GGA-PBEsol run on BaGa4O7 in #176 finished: energy of formation = -2.16 eV per atom
rev-vdW-DF2 run on Hf4CN3 in #164 (remark: doubtful: it includes the strain energy of another functional's geometry) finished: energy of formation = -1.73 eV per atom
HSE06 run on NiCu8Ga6 in #148 (remark: doubtful: it includes the strain energy of another functional's geometry) finished: energy of formation = -0.10 eV per atom
PET-OMat-S (machine-learned potential) run on Fe6Co in #166 finished: energy of formation = -0.02 eV per atom
r²SCAN run on LaNiBi in #216 finished: energy of formation = -0.76 eV per atom
r²SCAN+SOC run on Pd5Au4Ag2 in #2 (remark: doubtful: it includes the strain energy of another functional's geometry) finished: energy of formation = -0.12 eV per atom
GGA-PBEsol run on ordered Rb0.5K0.5PtO2 in #38 finished: energy of formation = -0.99 eV per atom
MS0 run on Ru2AuAl3 in #123 (remark: doubtful: it includes the strain energy of another functional's geometry) finished: energy of formation = -0.79 eV per atom
HSE06 run on Sc3P2 in #62 (remark: doubtful: it includes the strain energy of another functional's geometry) finished: energy of formation = -1.43 eV per atom
r²SCAN run on Co2Ni3 in #139 (remark: doubtful: it includes the strain energy of another functional's geometry) finished: energy of formation = -0.02 eV per atom
GGA-PBEsol run on ordered ZrW0.5Mo0.5Cr in #12 finished: energy of formation = -0.07 eV per atom
rev-vdW-DF2 run on HfSn2S6 in C2/m, sheet, 1 layer finished: energy of formation = -0.81 eV per atom